Computed values

[vdW-DF-C09] Mo3PbO8 (Immm): net magnetic moment μ = 0.18 μB/atom
[DFT-PBEsol] Ni1 Pd4 Ru1 Si3 (Amm2, #38): formation enthalpy = -0.63 eV/atom